formula	space group	system	theory	remark	result	observed
LaYO2	R-3m	-	DFT (PBEsol)	-	bulk elastic modulus 102 GPa	-
TaNb₂MoP₄	Pmm2, #25	-	OFR2	-	average DOS within approximately ±0.2 eV of the Fermi level 0.331 states/eV per atom	-
SrYGa₂	Amm2, #38	-	hybrid DFT (HSE06)	-	computed band-gap energy 0.00 eV	-
ordered Mg₀.₈Zn₀.₂O	I4/m, #87	-	MACE-MPA-0 (machine-learned potential)	-	formation energy per atom -2.56 eV atom⁻¹	-
Tl₂PtIBr₅	I4mm, #107	-	DFT (r2SCAN)	-	average volume per atom 32.2 Å3/atom	-
NbWCN	Pm, #6	-	DFT (r2SCAN)	-	average volume per atom 10.7 Å3/atom	-
AgTi2As3	P-4m2	-	PET-OMat-S (machine-learned potential)	-	formation energy per atom -0.42 eV atom⁻¹	-
HfPt₂Si₂	I4/mmm, #139	-	MACE-MPA-0 (machine-learned potential)	-	lowest zone-center optical phonon frequency (negative if imaginary) 22.54 cm-1	-
In7As2Sb5	R3m	+1.5% uniaxial strain along [11-20]	DFT (r2SCAN)	without LO-TO splitting	highest phonon wavenumber at q = 0 (without LO–TO splitting) 207 cm-1	-
TaRh	Pnma, #62	-	HSE12s+SOC	-	computed band-gap energy 0.00 eV	TaRh (phase not stated): band gap 0 eV (a metal, no gap)
CoNiAg	I4mm, #107	-	DFT (PBEsol)	-	average DOS within approximately ±0.2 eV of the Fermi level 0.933 states/eV per atom; avg. Fermi velocity v_F 2.775 10⁵ m/s; spin polarization near E_F -63.06 %; max. atomic spin moment m_s 1.752 μ_B	-
YSc₂InN₄	P4mm, #99	+2.25% biaxial strain parallel to (001)	DFT (r2SCAN)	-	a-axis length 3.368 Å; cell parameter along the c axis 9.184 Å; calculated density 5.573 g cm⁻³; mean nearest-neighbour distance 2.230 Å; shortest center-to-vertex distance in the In coordination polyhedron 2.278 Å; longest center-to-vertex distance in the In coordination polyhedron 2.467 Å	-
Fr2MoOI5	I4mm	-	DFT (PBEsol)	not the ground state; without LO-TO splitting	highest phonon wavenumber at q = 0 (without LO–TO splitting) 963 cm-1	-
Zr₂ZnN	Cmcm, #63	-	PET-OMat-S (machine-learned potential)	without LO-TO splitting	highest phonon wavenumber at q = 0 (without LO–TO splitting) 518 cm-1	-
ZrTa₂C	Cmmm, #65	+2% biaxial strain parallel to (001)	DFT (PBEsol)	without LO-TO splitting	highest phonon wavenumber at q = 0 (without LO–TO splitting) 745 cm-1	-
Ge4Se3S	Cm	-	BEEF-vdW	-	formation energy per atom -0.21 eV atom⁻¹	-